Calculated properties

## CsCl-type RuTi
PBEsol results
electronic density of states near the Fermi level (within about 0.2 eV): 0.262 states/eV per atom
mean Fermi velocity ⟨vF⟩: 6.890 10⁵ m/s
modulus of rigidity (Hill average): 116.9 GPa
Young's modulus (Voigt–Reuss–Hill average): 300.9 GPa
elastic stiffness coefficient c11: 452.4 GPa
elastic stiffness coefficient c12: 126.3 GPa

## YCo2Zn (Pmma)
PBEsol results
electronic density of states near the Fermi level (within about 0.2 eV): 1.221 states/eV per atom
spin polarization P close to the Fermi level: -47.20 %
largest local spin magnetic moment μ_spin: 1.294 Bohr magnetons

## In3Se2S2 (C2/m)
r2SCAN results
electronic density of states near the Fermi level (within about 0.2 eV): 0.152 states/eV per atom

## Al2Cu3RhZr2 (P3m1, #156)
HSE06 results
electronic density of states near the Fermi level (within about 0.2 eV): 0.476 states/eV per atom

## Al2NO (R-3m)
r2SCAN results
electronic density of states near the Fermi level (within about 0.2 eV): 0.229 states/eV per atom
mean Fermi velocity ⟨vF⟩: 6.443 10⁵ m/s

## HgPb3Te4 (P4/mmm, #123), 2 GPa
rMS-RPBEl results
remark: doubtful: the average over energy may be far from the value at the Fermi level itself, and can even change the other way
electronic density of states near the Fermi level (within about 0.2 eV): 0.357 states/eV per atom

## PdPtTe3Se (P3m1, #156)
HSE12s results
electronic density of states near the Fermi level (within about 0.2 eV): 0.296 states/eV per atom

## CuIr3Hf2Si4 (P-4m2, #115)
OFR2 results
electronic density of states near the Fermi level (within about 0.2 eV): 0.581 states/eV per atom

## Y2C electride, [0001], [11-20] shear strain component = +3.6%
AM05 results
electronic density of states near the Fermi level (within about 0.2 eV): 0.920 states/eV per atom
mean Fermi velocity ⟨vF⟩: 2.297 10⁵ m/s
strain energy per atom: 1.013 meV per atom
shear component of the stress tensor: 0.420 GPa

## GaNi5Se2 (I4/mmm, #139)
LDA results
electronic density of states near the Fermi level (within about 0.2 eV): 0.559 states/eV per atom

## Cu3Ni4Co (Cmmm, #65)
r2SCAN results
electronic density of states near the Fermi level (within about 0.2 eV): 0.732 states/eV per atom
spin polarization P close to the Fermi level: -63.34 %
largest local spin magnetic moment μ_spin: 2.138 Bohr magnetons

## HfTi2S4Se2 (Cm, #8), 4 GPa
LDA results
electronic density of states near the Fermi level (within about 0.2 eV): 0.230 states/eV per atom

## NbSnPtSe6 (R3)
rVV10 results
electronic density of states near the Fermi level (within about 0.2 eV): 0.460 states/eV per atom

## Cu4BaP2 (R-3m, #166), (0001) biaxial strain, ε∥ = -3%, ε⊥ = 0
PBEsol results
electronic density of states near the Fermi level (within about 0.2 eV): 0.310 states/eV per atom
strain energy per atom: 26.25 meV per atom
average in-plane stress (tensile positive): -9.108 GPa

## NaCl-type YS
r2SCAN results
electronic density of states near the Fermi level (within about 0.2 eV): 0.436 states/eV per atom
mean Fermi velocity ⟨vF⟩: 9.145 10⁵ m/s

## Ni5Ti (Cmmm, #65)
LDA results
electronic density of states near the Fermi level (within about 0.2 eV): 1.026 states/eV per atom

## Nb4Au (Fmmm)
r2SCAN results
electronic density of states near the Fermi level (within about 0.2 eV): 0.881 states/eV per atom

## Zn6IrCaBa (P3m1, #156)
HSE06 results
electronic density of states near the Fermi level (within about 0.2 eV): 0.375 states/eV per atom

## Mo3W2Ta3 (Pmmm, #47), -1% (001) biaxial strain
PBEsol results
electronic density of states near the Fermi level (within about 0.2 eV): 0.498 states/eV per atom
strain energy per atom: 5.061 meV per atom
average in-plane stress (tensile positive): -4.884 GPa

## GaNiZr (P-62m, #189)
PBEsol results
electronic density of states near the Fermi level (within about 0.2 eV): 0.412 states/eV per atom

## HfNiGe2 (Pmn21), +3% biaxial strain in the (100) plane, other dimensions held
r2SCAN results
electronic density of states near the Fermi level (within about 0.2 eV): 0.433 states/eV per atom
strain energy per atom: 19.35 meV per atom
average in-plane stress (tensile positive): 5.822 GPa

## NbTiSi4 (F222, #22), under uniaxial strain of -3.6% in the [010] direction
r2SCAN results
electronic density of states near the Fermi level (within about 0.2 eV): 0.244 states/eV per atom
strain energy per atom: 20.57 meV per atom
uniaxial stress σ (positive in tension): -13.15 GPa

## CuAg3Se2 (R32, #155)
vdW-DF-C09 results
electronic density of states near the Fermi level (within about 0.2 eV): 0.056 states/eV per atom

## InAuCuPd (Pmmm, #47)
vdW-DF-C09 results
electronic density of states near the Fermi level (within about 0.2 eV): 0.387 states/eV per atom
mean Fermi velocity ⟨vF⟩: 7.414 10⁵ m/s

## TaNbCo3Al3 (P4mm), +1% biaxial strain in the (001) plane
SCAN results
remark: doubtful: the average over energy may be far from the value at the Fermi level itself, and can even change the other way
electronic density of states near the Fermi level (within about 0.2 eV): 0.814 states/eV per atom

## La3In2Ga (P-3m1), +1.6% biaxial strain in the (11-20) plane
PBEsol results
electronic density of states near the Fermi level (within about 0.2 eV): 0.615 states/eV per atom
strain energy per atom: 4.943 meV per atom
average in-plane stress (tensile positive): 1.682 GPa

## 211 MAX phase AlTa2C
r2SCAN results
electronic density of states near the Fermi level (within about 0.2 eV): 0.317 states/eV per atom

## Fe2YCaO5 (P4/mmm, #123)
PBEsol results
electronic density of states near the Fermi level (within about 0.2 eV): 0.429 states/eV per atom
spin polarization P close to the Fermi level: -41.67 %
modulus of rigidity (Hill average): 64.02 GPa
Young's modulus (Voigt–Reuss–Hill average): 165.0 GPa
elastic stiffness coefficient c11: 294.7 GPa
elastic stiffness coefficient c12: 152.4 GPa

## Au3Nb4 (P6/mmm, #191)
HISS results
electronic density of states near the Fermi level (within about 0.2 eV): 0.800 states/eV per atom
modulus of rigidity (Hill average): 65.56 GPa
Young's modulus (Voigt–Reuss–Hill average): 177.0 GPa
elastic stiffness coefficient c11: 280.1 GPa
elastic stiffness coefficient c12: 197.3 GPa
elastic stiffness coefficient c13: 118.1 GPa

## In3Pd2 (P-3m1, #164), -3% (10-10) biaxial strain
vdW-DF2 results
electronic density of states near the Fermi level (within about 0.2 eV): 0.306 states/eV per atom

## AuAg4CuSn4 (Pm)
SCAN results
electronic density of states near the Fermi level (within about 0.2 eV): 0.295 states/eV per atom

## AuRh7 (Fm-3m, #225)
r2SCAN results
electronic density of states near the Fermi level (within about 0.2 eV): 1.514 states/eV per atom
modulus of rigidity (Hill average): 123.0 GPa
Young's modulus (Voigt–Reuss–Hill average): 318.9 GPa
elastic stiffness coefficient c11: 382.5 GPa
elastic stiffness coefficient c12: 200.8 GPa
elastic stiffness coefficient c44: 150.6 GPa